DFT results

r²SCAN gives La2CoNiO6 (R-3, No. 148) a lattice constant a of 5.478 Å and a length of lattice vector c of 13.10 Å.
r²SCAN predicts that the (010) surface of MgHgS2 (Pmc21) (7.0 Å film) has a conduction band minimum below the vacuum level of 4.40 eV.
r²SCAN gives the neutral oxygen self-interstitial in Sr2FeAs2O6 (C2/m, No. 12) (33-atom host supercell) a net magnetic moment of the simulation cell (spin only) of 12 Bohr magnetons and a largest atomic spin magnetic moment of 3.503 Bohr magnetons.
r2SCAN+D3(BJ)+SOC predicts that the (100) surface of MgZnTe2 (Pna21) (11.4 Å film) has a computed band gap of 2.45 eV.
DFT-LDA gives a nickel substitutional on germanium in ilmenite-type zinc metagermanate (R-3, No. 148) (1 out of 8) (remark: doubtful: it includes the strain energy of another functional's geometry) a substitution energy E_sub of 3.13 eV.
PET-OMat-S (machine-learned potential) predicts that a (110)-oriented Hf5Ru4Co surface (P4/mmm, No. 123) (film thickness 6.8 Å) has a γ_surf of 2.07 J m-2.
GGA-PBEsol gives Au3Ag2 (I4/mmm, No. 139) a near-Fermi-level density of states (DOS, window half-width ≈ 0.4 eV) of 0.243 states/eV per atom.
GGA-PBEsol gives Mo4GaGeC2 (P-6m2, No. 187) a bulk elastic modulus of 218 GPa.
r2SCAN+SOC gives a (100)-oriented TaIr surface (Pmma, No. 51) (film thickness 13.7 Å) an electron work function of 4.44 eV.
GGA-PBEsol gives a (110)-oriented Pd2Au2Cu surface (C2/m, No. 12) (film thickness 10.6 Å) an electron work function of 4.99 eV.
r2SCAN+rVV10 predicts that a (010)-oriented Ca3Ni2Ga3 surface (C2/m, No. 12) (film thickness 10.2 Å) has an electron work function of 3.63 eV.
r²SCAN gives Y4AuAg3 (P4/mmm, No. 123) a lattice constant a of 3.619 Å and a length of lattice vector c of 14.42 Å.